First-principles data

Zn3STe2 (I-4m2, tetragonal) by DFT (PBEsol) (remark: doubtful: it includes the strain energy of another functional's geometry) -> energy of formation -0.48 eV/atom
SnGeS2Se2 (C2/m) by DFT (LDA) -> volume 22.0 Å³/atom